First-principles data

Q: What does r2SCAN give for an O atom (bonded to 1 In and 3 Ga; 2.49 Å from the defect) at interstitial H (charge +1; as a hydroxyl; nearest metals Ga at 2.5 Å, Zn at 2.5 Å, Zn at 2.7 Å, Ga at 2.7 Å and Ga at 2.8 Å) in amorphous InGaZnO4 (remark: such values missed their lab check; a learned potential made the glass; includes a lasting rearrangement of the glass)?
A: The C_Q (e²qQ/h) of ¹⁷O is -3.00 MHz and the asymmetry parameter η of the electric field gradient tensor is 0.43.